Calculated properties

Task: estimate the DFT-LDA result for a (110)-oriented film of Ir2CoZn (thickness t ≈ 8 Å).
Answer: work function 5.1 eV

Task: estimate the DFT (PBEsol) result for the (100) face of Sr2In3 [Fdd2] (film thickness 5.6 Å).
Answer: work function 3.0 eV

Task: estimate the r2SCAN+rVV10 result for the (10-10) face of Rh2Co [P-3m1] (film thickness 9.1 Å).
Answer: work function 4.8 eV

Task: estimate the r2SCAN meta-GGA result for a (11-20)-oriented film of Y4C2Te (thickness t ≈ 7 Å (ordered-cell indices)).
Answer: work function 2.9 eV

Q: What does DFT (PBEsol) give for the (001) face of Pd8AuIn2 [Immm] (film thickness 6.0 Å)?
A: The work function is 4.8 eV.

Task: estimate the vdW-DF-cx result for the (110) face of FeB-type TiSi [Pnma] (film thickness 9.5 Å).
Answer: work function 3.9 eV

Q: What does DFT-LDA give for the (110) face of Ag7Al3 [Pmm2] (film thickness 9.4 Å)?
A: The work function is 4.6 eV.

Q: What does r2SCAN meta-GGA give for the (110) surface of Ti3NbRu4 [P4/mmm] (4.3 Å film)?
A: The work function is 4.4 eV.

Task: estimate the v2-sregTM result for the (10-11) face of Pd3Te4 [R-3m] (film thickness 10.5 Å).
Answer: work function 4.8 eV

Task: estimate the HSE06 hybrid DFT result for the (010) face of Ta2Ti3C5 [Immm] (film thickness 4.4 Å) (remark: doubtful).
Answer: work function 3.4 eV

Q: What does DFT (PBEsol) give for the (110) surface of La2InGa [P4/mmm] (5.4 Å film)?
A: The work function is 2.9 eV.

Task: estimate the DFT (PBEsol) result for a (0001)-oriented film of ScZr3In3 (~12 Å thick, indexed on the ordered crystal's axes, outermost In replaced by Al).
Answer: work function 3.9 eV